Within r²SCAN, IrBi3 (space group Pnma) is found to have a magnetic moment of 0.00 μB per atom.
LiGaO2 (space group Pna21) was studied in r²SCAN, where its density equals 4.21 g/cm³, its energy above competing phases equals -87 meV/atom and its cohesive energy equals 4.74 eV/atom. In experiments on it, the density is 4.19 g/cm³ (orthorhombic, class 2mm).
RuMo2Se4 (space group P1) was studied in r2SCAN+rVV10, where its bulk modulus equals 53 GPa.
Within r²SCAN, Ru4Rh5 (space group I4/mmm) is found to have a formation energy of 0.02 eV per atom.
SrMnCl4 (space group I41/a) was studied in r2SCAN+U+rVV10, where its magnetic moment equals 0.00 μB per atom.
InSb3Se6 (space group R3m) was studied in r2SCAN+rVV10, where its magnetic moment equals 0.00 μB per atom.
LaBi2O4Cl (space group P4/mmm) was studied in r2SCAN+rVV10, from the elastic constants, where its longitudinal sound speed of a polycrystal equals 3.98 km/s, its shear sound speed of a polycrystal equals 2.13 km/s and its Debye temperature from the elastic constants equals 259 K.
NaMnCl4 (space group C2/c) was studied in r2SCAN+rVV10, where its bulk modulus equals 17 GPa.
Sc2Mg2Ag (space group I4/mmm) was studied in r²SCAN, where its logarithmic mean energy of the phonons that couple in r2SCAN equals 9.2 meV, its London penetration depth without defects in r2SCAN equals 57 nm, its coherence length without defects in r2SCAN equals 3912 nm and its product of λ and the phonons' mean square energy in r2SCAN equals 90 meV².
Within r²SCAN, tetragonal NaAlH4 is found to have a density of 1.32 g/cm³, an energy above competing phases of -14 meV/atom and a cohesive energy of 2.54 eV/atom. In the lab, NaAlH4 (I41/a) shows a density of 1.28 g/cm³ (tetragonal).
Y5SbSe4 (space group Immm) was studied in r²SCAN, where its bulk modulus equals 79 GPa.
RaTa8O14 (space group Pbam) was studied in Boltzmann equation in r2SCAN, where its share of the lattice thermal conductivity that is tunnelling between modes at 300 K by the Boltzmann equation in r2SCAN equals 3.31 %, its ratio of the best direction's lattice thermal conductivity to the worst's at 300 K by the Boltzmann equation in r2SCAN equals 1.38, its lattice thermal conductivity in its worst direction at 300 K by the Boltzmann equation in r2SCAN equals 7.86 W/(m K), its mean width of the phonons, as a share of their frequency, at 300 K by the Boltzmann equation in r2SCAN equals 0.96 % and its mean lattice thermal conductivity at 300 K by the Boltzmann equation in r2SCAN equals 9.35 W/(m K).
The (010) surface of Ba2ZnAs2 (space group Ibam) was studied in r²SCAN, where its ionization energy equals 2.73 eV.
an YCo4B(10-12) slab (space group P6/mmm) was studied in r²SCAN, where its work function equals 4.15 eV.
La4GeTe3 (space group Pm-3m) was studied in r2SCAN+rVV10, where its ratio of the second-greatest to the greatest of the three principal plasma energies equals 1, its share of sunlight that a flat surface absorbs equals 62 %, its transmittance of daylight through a film 200 nm thick equals 0.00 %, its plasmonic quality −ε1/ε2 at 555 nm equals 0.00, its reflectance at 555 nm equals 33 % and its contrast of the reflectance between polarisations at 555 nm equals 0 points.
Within r²SCAN, a tetragonal SrBi2Ta2O9(100) slab is found to have a surface energy of 1.06 J/m².
Within HSE, BaAlBO4 (space group P21/c) is found to have a calculated band gap of 5.43 eV.
Within r2SCAN+D4, Sc4Ir3 (space group R-3m) is found to have a formation energy of -1.00 eV per atom.
a PbGe3(110) slab (space group P-4m2) was studied in r²SCAN, where its surface energy equals 0.66 J/m².
a BaPtSi(100) slab (space group P213) was studied in r²SCAN, where its work function equals 2.89 eV.
Within a learned potential, quasi-harmonic to first order, on a structure that the potential relaxed and DFT didn't, ZrGe2 (space group Cmcm) is found to have a thermal expansion along c at 300 K by a learned potential of 11.3 10⁻⁶/K.
Within r2SCAN+rVV10, Sc3MgIn4 (space group I4/mmm) is found to have a bulk modulus of 70 GPa.
Within HSE, Hg2ZnS3 (space group Cmc21) is found to have a calculated least direct gap of 1.26 eV.
Within r²SCAN, NdCd6 (space group P4/mmm) (remark: 4f moments left out) is found to have a magnetic moment of 0.00 μB per atom.